Computed values

Q: What does ωB97M-V//ωB97X-D3(BJ) give for gaseous Zn(SiH3) (name: (silyl)zinc)?
A: The zinc 4s content of the orbital vacated by vertical electron removal is 42 %, the silicon 3p content of the orbital vacated by vertical electron removal is 30 %, the silicon 3s content of the orbital vacated by vertical electron removal is 9 %, the hole-orbital weight outside the occupied free-atom shells (vertical ionization) is 16 % and the r.m.s. radius of the orbital that loses an electron on vertical ionisation is 2.1 Å.

Q: What does ωB97M-V//ωB97X-D3(BJ) give for gaseous Zn(OAc) (name: (acetato)zinc)?
A: The zinc 4s content of the orbital vacated by vertical electron removal is 68 %, the oxygen 2p content of the orbital vacated by vertical electron removal is 18 %, the hole-orbital weight outside the occupied free-atom shells (vertical ionization) is 11 % and the r.m.s. radius of the orbital that loses an electron on vertical ionisation is 1.8 Å.